DFT results

HgMg2S3 (Fdd2) | derived from AMSET without the carriers' screening of phonons (r²SCAN's bands fitted to HSE06's, with spin-orbit coupling), and from the phonons' Boltzmann equation (r²SCAN+rVV10) | peak figure of merit with electrons at 600 K for the lattice scaled from 300 K 0.183
Ga2Sr2O5 (Pbca) | hybrid DFT (HSE06) | calculated least direct gap 4.82 eV